DFT results

Q: What does r2SCAN meta-GGA give for Cd₂ZnHgSe₂Te₂ (Cm) (remark: doubtful: it includes the strain energy of another functional's geometry)?
A: The energy of mixing from CdZnSeTe and CdHgSeTe in the R3m structure is -2.254 meV/atom.